Computed values

trirutile-type Li2MoF6 (P42/mnm)
functional: r2SCAN+U
Mo 4d orbital occupancy per atom: 3.4
barycentre of the filled part of the Mo 4d band referenced to the valence band edge Ev: -3.86 eV
F 2p orbital occupancy per atom: 5.6
barycentre of the filled part of the F 2p band referenced to the valence band edge Ev: -4.27 eV

BaInF6 (P2/c)
functional: DFT-r2SCAN
electron effective mass for density of states calculations: 17 mₑ
NC (300 K): 1.7e+21 cm^-3
energy separation to the next conduction band of the same spin: 0.00 eV
hole mass: 26 mₑ
hole DOS mass mdh: 22 mₑ
valence-band effective DOS at 300 K: 2.6e+21 cm^-3

HfPd6Te (P4/mmm)
functional: DFT-r2SCAN
calculated band gap in the presence of spin-orbit coupling: 0.00 eV

K4ZrTe4 (P42/nmc)
functional: r2SCAN+rVV10
mean atoms-in-molecules (AIM) basin volume for K: 24.4 Å³
mean atoms-in-molecules (AIM) basin volume for Zr: 17.2 Å³
mean atoms-in-molecules (AIM) basin volume for Te: 64.0 Å³

K4Nb2OS10 (Pca21)
functional: r2SCAN+rVV10 shifted to the HSE06 gap
refractive index along the a axis at 589 nm: 2.33
refractive index at 589 nm for light polarized along b: 2.45
index of refraction for c-polarized light (589 nm): 2.45

TiPdPt4 (Cmmm)
functional: DFT-r2SCAN
Ti 3d orbital occupancy per atom: 2.7
normalized first moment of the occupied Ti 3d projected density of states about EF: -3.03 eV
Pd 4d orbital occupancy per atom: 9.2
normalized first moment of the occupied Pd 4d projected density of states about EF: -3.55 eV
Pt 5d orbital occupancy per atom: 9.0
normalized first moment of the occupied Pt 5d projected density of states about EF: -3.49 eV

Be(NH3)2F2 (P21/c)
functional: r2SCAN+rVV10
energy separation between the two highest valence bands: 0.00 eV

In2GaCl3 (P-1)
functional: r2SCAN+rVV10 shifted to the HSE06 gap
calculated absorption onset energy minus bandgap: 0.39 eV
direct absorption onset at α = 10 μm⁻¹: 2.82 eV
direct-transition absorption coefficient α(589 nm): 1.6 per μm
photovoltaic efficiency limit of a 0.5 μm film from direct optical transitions: 19.8 %

NiSi2 (Fm-3m)
functional: DFT-r2SCAN
wavelength of the dip in R(λ): 730 nm
reflectivity at the dip: 33 %

Ag5Te4 (I4/m)
functional: DFT-r2SCAN
Ag 4d contribution to N(EF) in states per eV per Ag atom: 0.12
Te 5s contribution to N(EF) in states per eV per Te atom: 0.009
Te 5p contribution to N(EF) in states per eV per Te atom: 0.82

C12H10Cl2N2O4Pd (P-1)
functional: r2SCAN+rVV10
electron effective mass along a direction 5° from [1−1−1]: 1.1 mₑ
electron effective mass along a direction 29° from [1−11]: 9.7 mₑ
electron effective mass in a direction tilted 25 degrees from the a axis: 20 mₑ

Cd2Ge3O8 (C2/m)
functional: r2SCAN shifted to the HSE06 gap
n(589 nm) at 8° from the a axis: 1.92
n (λ = 589 nm, E nearly ⊥ ab): 1.93
refractive index at 589 nm for light polarized along b: 1.93

Al2SnS4 (Cccm)
functional: DFT-r2SCAN
Al 3p orbital occupancy per atom: 1.6
Sn 5s orbital occupancy per atom: 1.9
barycentre of the filled part of the Sn 5s band referenced to the valence band edge Ev: -5.16 eV
Sn 5p orbital occupancy per atom: 1.4
S 3p orbital occupancy per atom: 4.7
barycentre of the filled part of the S 3p band referenced to the valence band edge Ev: -2.60 eV

Hf6VIr5 (Cmmm)
functional: DFT-r2SCAN
Hf 5d contribution to N(EF) in states per eV per Hf atom: 0.37
V 3d contribution to N(EF) in states per eV per V atom: 0.98
Ir 5d contribution to N(EF) in states per eV per Ir atom: 0.54

Hf2Zr2N3 (C2/m)
functional: DFT-r2SCAN
mean atoms-in-molecules (AIM) basin volume for Hf: 15.8 Å³
mean atoms-in-molecules (AIM) basin volume for Zr: 13.3 Å³
mean atoms-in-molecules (AIM) basin volume for N: 12.2 Å³

Nb4W5Mo (P4/mmm)
functional: DFT-r2SCAN
ratio of absorption cross-section to particle volume for a small sphere suspended in water at wavelengths of 400 to 700 nm: 12 μm²/μm³
ratio of absorption cross-section to particle volume for a small sphere suspended in water at wavelengths of 700 to 1350 nm: 4.1 μm²/μm³

Na2CaGeCl6 (R3)
functional: DFT-HSE06
calculated minimum direct energy gap: 5.06 eV
calculated band gap in the presence of spin-orbit coupling: 4.98 eV

Cs4Cu3F10 (C2/m)
functional: r2SCAN+U
maximum spin moment within an atomic sphere: 0.79 μ_B

Pd4Cu5 (I4/mmm)
functional: DFT-r2SCAN
Vzz(Pd): -1.36 ×10²¹ V/m²
electric field gradient asymmetry η at the palladium nucleus: 0.79
abs(CQ) for Pd: 21.7 MHz
highest NQR transition frequency for Pd: 5.93 MHz

Na2ZrSi4O11 (C2/c)
functional: DFT-r2SCAN
average electron effective mass: 0.66 mₑ

C6H22N4O16P4Zn4 (P-1)
functional: r2SCAN+rVV10
N 2p orbital occupancy per atom: 3.8
barycentre of the filled part of the N 2p band referenced to the valence band edge Ev: -7.25 eV
H 1s orbital occupancy per atom: 0.6
barycentre of the filled part of the H 1s band referenced to the valence band edge Ev: -6.02 eV
Zn 3d orbital occupancy per atom: 9.9
barycentre of the filled part of the Zn 3d band referenced to the valence band edge Ev: -3.86 eV

Rb2Pa(BO3)2 (R-3m)
functional: r2SCAN shifted to the HSE06 gap
no(589 nm): 1.74
index of refraction for c-polarized light (589 nm): 1.67

δ-Pu (Fm-3m)
functional: DFT-r2SCAN
ratio of absorption cross-section to particle volume for a small sphere suspended in water at wavelengths of 400 to 700 nm: 8.1 μm²/μm³
ratio of absorption cross-section to particle volume for a small sphere suspended in water at wavelengths of 700 to 1350 nm: 2.4 μm²/μm³

ScMnSi (P4/nmm)
functional: DFT-r2SCAN
maximum spin moment within an atomic sphere: 3.30 μ_B